Computed values

Crystal & Space group & System & Theory & Remark & Result \\
\hline
gallium(III) arsenide & F-43m & periodically ordered alloy containing 1 Si_As per 8 As lattice sites, neutral Ga8As7Si supercell, space group F-43m, (111)[11-2] shear, all other stress components relaxed & r2SCAN & - & volume change (at 21% shear strain) -0.9 %; volume change (at 24.5% shear strain) -1.3 %; volume change (at 28% shear strain) -1.7 %; volume change (at 31.5% shear strain) -2.2 %; volume change (at 35% shear strain) -2.9 %; volume change (at 38.5% shear strain) -3.6 % \\
Mo & Im-3m & ordered alloy with Pd on 1 of 16 Mo sites, neutral Mo15Pd cell of symmetry Pm-3m, in tension along [100], other stresses relaxed & r2SCAN & - & volume change (at 1% tensile strain) 0.4 %; volume change (at 2.5% tensile strain) 1.0 %; volume change (at 5% tensile strain) 2.0 %; volume change (at 7.5% tensile strain) 3.0 %; volume change (at 10% tensile strain) 3.7 %; volume change (at 11.2% tensile strain) 4.0 % \\
zirconium monocarbide & Fm-3m & (111)[11-2] shear loading, all other σij = 0 & r2SCAN & past the first instability in r2SCAN & volume change (at 17.5% shear strain) 2.6 %; volume change (at 21% shear strain) 3.8 %; volume change (at 24.5% shear strain) 5.1 %; volume change (at 28% shear strain) 6.6 %; volume change (at 31.5% shear strain) 8.1 %; volume change (at 35% shear strain) 9.9 % \\
indium(III) phosphide & F-43m & periodically ordered alloy containing 1 Bi_P per 8 P lattice sites, electrically neutral F-43m cell of In8P7Bi, tensile test along [111], fully relaxed apart from the imposed strain & r2SCAN & - & volume change (at 15% tensile strain) 10.3 %; volume change (at 16.2% tensile strain) 11.5 %; volume change (at 17.5% tensile strain) 12.8 % \\
niobium trialuminide & I4/mmm & D0₂₂, uniaxial tension along [001], other stresses relaxed & r2SCAN & past the first instability in r2SCAN & volume change (at 17.5% tensile strain) 14.6 %; volume change (at 20% tensile strain) 16.8 %; volume change (at 22.5% tensile strain) 18.9 %; volume change (at 25% tensile strain) 21.2 %; volume change (at 27.5% tensile strain) 23.3 %; volume change (at 30% tensile strain) 25.5 % \\
gallium(III) nitride & P6_3mc & periodically ordered alloy containing 1 Sc_Ga per 6 Ga lattice sites, WZ structure, P31m Ga5ScN6 cell, charge state q = 0, (10-10)[-12-10] shear loading, other σij = 0 & r2SCAN & - & volume change (at 21% shear strain) -1.8 %; volume change (at 24.5% shear strain) -2.6 %; volume change (at 26.3% shear strain) -3.0 %; volume change (at 28% shear strain) -3.5 %; volume change (at 29.8% shear strain) -4.1 %; volume change (at 31.5% shear strain) -4.7 % \\
BTO & P4mm & tetragonal perovskite, uniaxial tension along [111], other stresses relaxed & r2SCAN & in r2SCAN the structure is unstable, or nearly so, even before it's strained; the structure may change to another form before the highest stress & volume change (at 15% tensile strain) 15.2 %; volume change (at 17.5% tensile strain) 17.8 % \\
indium(III) arsenide & F-43m & under uniaxial tension along [221], all other stress components relaxed & r2SCAN & - & volume change (at 1% tensile strain) 0.5 %; volume change (at 2.5% tensile strain) 1.2 %; volume change (at 5% tensile strain) 2.4 %; volume change (at 7.5% tensile strain) 3.7 %; volume change (at 10% tensile strain) 4.8 %; volume change (at 12.5% tensile strain) 5.9 % \\